{"formula": "CH₂C adsorbed on Si-terminated t-WSi₂(112)", "xc": "RPBE//rev-vdW-DF2", "remark": "the same calculation in rev-vdW-DF2 missed its lab check; the surface itself rearranges", "formation energy (against CH4(g) and H2(g)) [eV]": 2.80}
{"formula": "CH₂OH adsorbate on the Si termination of hexagonal MoSi₂(101̄1)", "xc": "r2SCAN+rVV10//rev-vdW-DF2", "remark": "the same calculation in rev-vdW-DF2 missed its lab check; the surface itself rearranges", "formation energy (against CH4(g), H2O(g) and H2(g)) [eV]": 0.72}
{"formula": "Ti(N(CH3)2)3 adsorbed on N/Ti-terminated TiN(100)", "xc": "optB88-vdW//rev-vdW-DF2", "remark": "the same calculation in rev-vdW-DF2 missed its lab check", "formation energy (against Ti(s), CH4(g), NH3(g) and H2(g)) [eV]": 1.77}
{"formula": "BOC(CF₃)(CHC(CF₃)(O)) on the (211) surface of rhodium", "xc": "r2SCAN+rVV10//rev-vdW-DF2", "remark": "the same calculation in rev-vdW-DF2 missed its lab check; the slab's lower magnetic state isn't used", "formation energy (against BH3(g), H2O(g), CH4(g), HF(g) and H2(g)) [eV]": 5.39}
{"formula": "CH₂C(O)CHC(CH₂)O_ads on nickel (111)", "xc": "rev-vdW-DF2", "remark": "this method missed its lab check", "formation energy (against CH4(g), H2O(g) and H2(g)) [eV]": 5.24}
{"formula": "O_i in amorphous InGaZnO₄ with a low mass density of 4.75 g/cm³", "case": "at a site where it rests at charge 0 as a peroxide ion, with O bonded to Ga at 1.90 Å, In at 2.28 Å, and O bonded to Zn at 2.15 Å, In at 2.25 Å, In at 2.26 Å, Fermi level at the conduction band minimum, against ½O2", "xc": "DD-PBE0", "remark": "a learned potential made the glass; not checked against measurements, and a related check on crystals missed; a single hole may be bound too weakly; one site in one model", "formation energy (charge -1) [eV]": -0.45}
{"formula": "single F-for-O substitution in an amorphous oxide with cation composition In:Ga:Zn = 10:1:1", "case": "O site with d(O–Ga) = 1.84 Å and d(O–In) = 2.04, 2.14 Å in the defect-free cell, ε_F at CBM, μ = ½E(F₂) and ½E(O₂)", "xc": "HISS", "remark": "a learned potential made the glass; not checked against measurements; one site in one model", "formation energy (charge +1) [eV]": -0.62}
{"formula": "SiH₃ adsorbed on the Ru(0001) surface with 2.5 preadsorbed acetylacetonate ligands per nm²", "case": "1.59 nm² cell, acac: acetylacetonate", "xc": "r2SCAN+rVV10//rev-vdW-DF2", "remark": "the same calculation in rev-vdW-DF2 missed its lab check on clean surfaces", "formation energy (against SiH4(g) and H2(g)) [eV]": -2.50}
{"formula": "one added water molecule (whole or as two hydroxyls) in amorphous In-Ga oxide (In:Ga = 1:1)", "case": "mean over sites beside voids, Fermi level at the conduction band minimum, against water vapour", "xc": "DD-PBE0", "remark": "a learned potential made the glass; not checked against measurements, and a related check on crystals missed; without dispersion", "formation energy (charge 0, as two hydroxyls) [eV]": -0.74, "formation energy (charge 0, as a whole molecule) [eV]": -0.37}
{"formula": "atomic oxygen adsorbed on iridium (111) with oxygen preadsorbed at 5.8 atoms/nm²", "case": "surface cell area 1.03 nm²", "xc": "rev-vdW-DF2", "remark": "this method missed its lab check on clean surfaces", "formation energy (against H2O(g) and H2(g)) [eV]": 0.85, "change in adsorption energy from the clean surface (positive if weaker) [eV]": 0.41}
{"formula": "adsorbed B2 on Si-terminated C54-TiSi₂(111)", "xc": "optB88-vdW//rev-vdW-DF2", "remark": "the same calculation in rev-vdW-DF2 missed its lab check", "formation energy (against BH3(g) and H2(g)) [eV]": -1.45}
{"formula": "near-interface N vacancy in SiO₂/Si₃N₄", "case": "a-Si₃N₄, 6.2 Å from interface 2, 3-Si-bonded site, E_F at a-Si₃N₄ VBM, chemical potential from the N₂ molecule", "xc": "HISS", "remark": "one site in one model; includes a wider rearrangement of the stack; not converged with the cell's size; not checked against measurements", "formation energy (charge +3) [eV]": -0.13}
{"formula": "CHCN_ads on cobalt (0001)", "xc": "r2SCAN+rVV10//rev-vdW-DF2", "remark": "the same calculation in rev-vdW-DF2 missed its lab check", "formation energy (against CH4(g), NH3(g) and H2(g)) [eV]": 3.62}
{"formula": "CCHCHC(O)CHC_ads on molybdenum (110)", "xc": "optB88-vdW//rev-vdW-DF2", "remark": "the same calculation in rev-vdW-DF2 missed its lab check", "formation energy (against CH4(g), H2O(g) and H2(g)) [eV]": 4.29}
{"formula": "Ru(dmbd)(CO)2 adsorbed on Ru/Si-terminated CsCl-type RuSi(110)", "case": "dmbd: 2,3-dimethylbutadiene", "xc": "RPBE//rev-vdW-DF2", "remark": "the same calculation in rev-vdW-DF2 missed its lab check", "formation energy (against Ru(s), CH4(g), H2O(g) and H2(g)) [eV]": 9.95}
{"formula": "CH₃C(C)CH₃ adsorbed on Al-terminated γ-TiAl(110)", "xc": "RPBE//rev-vdW-DF2", "remark": "the same calculation in rev-vdW-DF2 missed its lab check", "formation energy (against CH4(g) and H2(g)) [eV]": 4.41}
{"formula": "adsorbed SiFI on Si-terminated TaSi₂(101̄2)", "xc": "rev-vdW-DF2", "remark": "this method missed its lab check", "formation energy (against HF(g), SiH4(g), HI(g) and H2(g)) [eV]": -2.53}
{"formula": "SiClN(CH3)2 adsorbed on Ni/Si-terminated NiSi(111)", "xc": "rev-vdW-DF2", "remark": "this method missed its lab check; the surface itself rearranges", "formation energy (against CH4(g), NH3(g), SiH4(g), HCl(g) and H2(g)) [eV]": -0.95}
{"formula": "one H atom captured in an O vacancy in a-InGaZnO_x (In:Ga:Zn = 5:1:6)", "case": "site-averaged, E_F at the CBM, relative to ½O₂ and ½H₂", "xc": "HSE06 (relaxed in HSE06)", "remark": "a learned potential made the glass; not checked against measurements", "formation energy (charge +1) [eV]": 2.66}
{"formula": "adsorbed CH₃CH₂CH₂CH on Al-terminated Al₃Ti(110)", "xc": "rev-vdW-DF2", "remark": "this method missed its lab check", "formation energy (against CH4(g) and H2(g)) [eV]": 2.67}
{"formula": "F dopant at the O site of amorphous Ga-Zn-O with cation ratio Ga:Zn = 2:1", "case": "at an O site with original Ga–O bond lengths of 1.86, 1.92 and 2.02 Å, E_F at the CBM, referenced to ½F₂ and ½O₂", "xc": "r2SCAN", "remark": "a learned potential made the glass; not checked against measurements; one site in one model", "formation energy (charge +1) [eV]": -0.60, "formation energy (charge -1) [eV]": 0.00}
{"formula": "Pt(CH₃)(CO)_ads on platinum (111)", "xc": "RPBE//rev-vdW-DF2", "remark": "the same calculation in rev-vdW-DF2 missed its lab check", "formation energy (against Pt(s), CH4(g), H2O(g) and H2(g)) [eV]": 2.56}
{"formula": "O_i in a-In-Zn-O (In:Zn = 2:1)", "case": "at a site where it rests at charge 0 as a peroxide ion, with O bonded to Zn at 1.96 Å, In at 2.20 Å, In at 2.56 Å, and O bonded to Zn at 2.03 Å, In at 2.23 Å, Fermi level at the conduction band minimum, against ½O2", "xc": "DD-PBE0", "remark": "a learned potential made the glass; not checked against measurements, and a related check on crystals missed; a single hole may be bound too weakly; one site in one model", "formation energy (charge -1) [eV]": 0.09}